Simulation summary

PET-OMat-S (machine-learned potential) run on rhombohedral Zn3Cd4Te7 in R3m, #160 finished: bulk modulus B_0 = 37 GPa
PBEsol run on tetragonal NiAg2Sr2O2Se2 in I4/mmm, #139 finished: bulk modulus B_0 = 75 GPa